{"compound": "a-InGaZnO (In:Ga:Zn = 2:1:1)", "system": "O atom (neighbours Zn at 1.98 Å (which has 5 O), In at 2.07 Å (6 O), In at 2.08 Å (4 O); 2.6 Å from the defect) at an O vacancy holding one H (charge 0; as H on metal; the missing O was bonded to 3 In and 1 Zn; nearest metals Ga at 1.7 Å, In at 1.8 Å, In at 2.3 Å, Zn at 2.9 Å and In at 3.6 Å)", "method": "HSE06 on r2SCAN geometries", "remark": "not checked against measurements; a learned potential made the glass; this form is never the stable one in HSE06", "isotropic ¹⁷O hyperfine coupling [MHz]": -50.7, "principal ¹⁷O hyperfine value (smallest in size) [MHz]": -38.1, "principal ¹⁷O hyperfine value (middle in size) [MHz]": -38.6, "principal ¹⁷O hyperfine value (largest in size) [MHz]": -75.4}